Simulation summary

With LDA (VWN), we obtain for trigonal Sn3Te2Se in #164 a theoretical bandgap energy of 0.00 eV.